Calculated properties

BEEF-vdW on rescaled rev-vdW-DF2 geometries predicts that substitutional Ge on one Si site 0.4 Å below the Si-terminated ZrSi₂(021) surface (axes c < a < b) (remark: the same calculation in rev-vdW-DF2 missed its lab check on pure metals) has a substitutional energy of Ge at the Si site (μ_Ge and μ_Si from the pure solids) of -0.36 eV and an E_segr from a like site at 5.3 Å depth to this site (negative if exothermic) of -0.50 eV.